Simulation summary

We ran r2SCAN ΔSCF on r2SCAN+rVV10 geometries on a surface Ir atom (bonded to 9 Ir, and to Mo of the adsorbate; level with the adsorbate-free surface's top heavy atom; one of 2 alike) beside reacted Mo(CO)6 (split into C4MoO4 (on Ir) and 2 × CO (on Ir)) on bare Ir(111) surface (adsorbate coverage of 0.98 per nm²) (remark: its lab check passed, but had no case like this; other products may be lower) and found that its binding energy of the Ir 4f7/2 photoemission line (zero at the Fermi level, calibrated using one measured line) is 60.38 eV, its ΔBE(Ir 4f7/2) vs. the substrate peak is -0.43 eV, its initial-state component of the Ir 4f7/2 binding energy shift with respect to the substrate line is -0.45 eV and its core-hole screening contribution to the Ir 4f7/2 BE shift relative to the substrate signal is 0.02 eV.